DFT results

Calculations on orthorhombic TaIr2 (#71) (ISPIN = 1) with r²SCAN yield a calculated bandgap of 0.00 eV.
With r²SCAN, we obtain for rhombohedral CaAlGe3 (#160) a ΔEf of -0.28 eV per atom.
With r²SCAN, we obtain for cubic Co20Al3B6 (#225) a net magnetization of 0.80 μB per atom. In experiments on it, the saturation moment per atom is 0.41 μB (Cr23C6 type).
With r2SCAN+rVV10, we obtain for In6As10O23 (Cm) a ΔEf of -1.46 eV per atom.
Calculations on trigonal TiSn2As4 (#156) with r2SCAN+rVV10 yield a ΔEf of -0.30 eV per atom.
Calculations on rhombohedral GeSbAsSe5 (#160) with r2SCAN+rVV10 yield a calculated bandgap of 0.00 eV.
With r²SCAN, we obtain for hexagonal Hf4Fe7Co (#189) a density ρ of 11.13 g/cm^3, an E_hull (compound itself excluded from the hull) of 19 meV atom⁻¹, an E_coh of 5.49 eV per atom and a density of states at the Fermi energy of 0.59 per eV per atom.
With r²SCAN, we obtain for rhombohedral YSi2 (#166) a net magnetization of 0.00 μB per atom.
Calculations on rhombohedral Mo3PN4 (#160) with r2SCAN+rVV10 yield a net magnetization of 0.01 μB per atom.
Calculations on AlAsO4 (Cmmm) with diffusion Monte Carlo on cohesion (with LDA's fixed nodes) yield an E_coh (DMC) of 5.19 eV per atom.
With B3LYP, we obtain for Ir2WO6 (Pna21) a calculated bandgap of 1.50 eV.
With r2SCAN+DMFT at 600 K with a fixed double counting, paramagnetic, we obtain for Y2Fe2Al (Immm) (double counting: fixed, bands: r2scan, kelvin: 600) a DMFT-calculated electronic gap of the paramagnet of 0.0 eV, a maximum single-axis long-lived local moment of the paramagnetic phase from DMFT of 1.07 Bohr magnetons and a max. local √⟨m_z²⟩ (DMFT) of 2.04 Bohr magnetons.